Simulation summary

CrVO4-type PVO4 in Cmcm, #63, Si dopant on a P site (Si_{P}), substitution level 1/6 by r²SCAN+D3(BJ) (remark: not the ground state) => net spin moment of the cell 11 μB, largest spin moment on one atom 1.624 μB
chalcopyrite AgAlSe2 in I-42d, Ta substituting for Ag, 1 in 10 by DFT (PBEsol) => net spin moment of the cell 3.926 μB, largest spin moment on one atom 1.686 μB
In3Ga2As4Sb in R3m, Hg substituting for Ga (site 2 of 2), 1 in 8 by PBEsol+D3(BJ) (remark: doubtful) => net spin moment of the cell 0.029 μB, largest spin moment on one atom 0.002 μB
vacancy-ordered double perovskite K2OsBr6, S dopant on a Br site (S_{Br}), x_S = 16.7% by HSEsol (remark: doubtful: a missing or small moment may come from starting with too little spin, or none) => net spin moment of the cell 1 μB, largest spin moment on one atom 0.495 μB
TlBr2I in P63/mmc, #194, S dopant on an I site (S_{I}), substitution level 1/8 by HSE12s => net spin moment of the cell 1 μB, largest spin moment on one atom 0.522 μB
CaMnGe2O7 in C2, #5, F dopant on an O site (F_{O}) (site 2 of 4), substitution level 1/21 by BEEF-vdW => net spin moment of the cell 9.998 μB, largest spin moment on one atom 3.604 μB
4H-SiC, Ni dopant on a Si site (Ni_{Si}) (site 2 of 2), substitution level 1/16 by DFT (PBEsol) (remark: doubtful: the moment doesn't fit the electron count, so bands are partly filled on this k-mesh) => net spin moment of the cell 0.810 μB, largest spin moment on one atom 0.361 μB
Ba3In2O5Cl2 in I4/mmm, #139, S dopant on a Cl site (S_{Cl}), substitution level 1/4 by r2SCAN meta-GGA (remark: doubtful: the moment doesn't fit the electron count, so bands are partly filled on this k-mesh) => net spin moment of the cell 0.750 μB, largest spin moment on one atom 0.393 μB
Zr2Co12Si7 in P-6, #174, Ga dopant on a Si site (Ga_{Si}) (site 1 of 3), substitution level 1/14 by DFT (PBEsol) (remark: doubtful: the moment doesn't fit the electron count, so bands are partly filled on this k-mesh) => net spin moment of the cell 1.137 μB, largest spin moment on one atom 0.087 μB
reidite (ZrSiO4), Cu dopant on a Zr site (Cu_{Zr}), substitution level 1/8 by DFT (PBEsol) => net spin moment of the cell 3 μB, largest spin moment on one atom 0.892 μB
In6AlPAs6 in Imm2, #44, Si dopant on an As site (Si_{As}) (site 3 of 3), substitution level 1/12 by BLYP (remark: doubtful) => net spin moment of the cell 0.360 μB, largest spin moment on one atom 0.031 μB
La3Y2ScO9 in Cm, #8, Ti dopant on an Y site (Ti_{Y}) (site 2 of 2), substitution level 1/4 by rMS-RPBEl (remark: doubtful: the cell may not be fully relaxed) => net spin moment of the cell 0.999 μB, largest spin moment on one atom 0.294 μB